bare α-MoO3(010), ligand transfer O* + BBr3 → O-BBr2* + Br*, which hands Br to a top Mo atom (originally bonded to 6 O), 1.29 nm² cell by r²SCAN+rVV10 (remark: not checked against measurements; a higher saddle may lie on the way; the saddle covers only part of the step; the slab may be too thin) => activation energy of the reverse reaction 0.19 eV